At the DFT-r2SCAN level, an O vacancy holding one H (charge -1; with two electrons trapped on metals) in amorphous In-Ga-Zn oxide (In:Ga:Zn = 4:1:1) (remark: not checked against measurements; a learned potential made the glass; with the core hole its sign may differ; most sites may ionize in a larger cell; some sites aren't minima in HSE06; some sites include a lasting rearrangement of the glass; most sites are probably less stable than at charge +1) shows a site-to-site 1σ variation in the initial-state O 1s CLS for 23 sites, each an average over O within 4 Å of the defect, relative to the same atoms without the defect of 0.06 eV.
According to DFT-r2SCAN, an O vacancy holding two H (charge +2) in a-InGaZnO4 at a low density of 4.75 g/cm³ (remark: not checked against measurements; a learned potential made the glass; with the core hole its sign may differ; some sites include a lasting rearrangement of the glass) has a 1σ scatter of initial-state O 1s core-level binding-energy shifts over 8 sites, each averaged over the O (excluding hydroxyl O) within 4 Å of the defect, with respect to the same atoms in the defect-free structure of 0.05 eV.